Within r2SCAN+rVV10, a neutral In vacancy in In(TeO3)Cl (P21/c) (In-rich) is found to have a defect formation enthalpy ΔH_f of 8.5 eV. Within r2SCAN, neutral Vac_P in BeP2 (C2/c) (8f site at (0.17, 0.06, 0.92), P-rich conditions) is found to have a defect formation enthalpy ΔH_f of 2.9 eV. Neutral Vac_Ni in Sc2NiPtC (P4/mmm) (under nickel-rich conditions) was studied in r2SCAN, where its defect formation enthalpy ΔH_f equals 1.9 eV. Neutral Vac_K in K4NdDy3Te8 (R-3m) (9e site (0.5, 0, 0), under K-rich conditions) was studied in r2SCAN+rVV10, where its defect formation enthalpy ΔH_f equals 3.1 eV. Within r2SCAN, neutral Vac_Fe in NbFeP (Pnma) (under iron-rich conditions) is found to have a defect formation enthalpy ΔH_f of 1.0 eV. Within r2SCAN, a neutral Ge vacancy in MgGeAs2 (I-42d) (Ge-rich) (remark: ends as As on Ge's site beside a vacancy of As) is found to have a defect formation enthalpy ΔH_f of 2.0 eV. Neutral Vac_Al in Heusler Co2TiAl (under aluminum-rich conditions) was studied in r2SCAN (remark: ends as Co on Al's site beside a vacancy of Co), where its defect formation enthalpy ΔH_f equals 3.6 eV. Within r2SCAN+rVV10, a neutral Se vacancy in ε-InSe (P-6m2) (site 2g at 0 0 0.34, Se-rich) is found to have a defect formation enthalpy ΔH_f of 2.6 eV.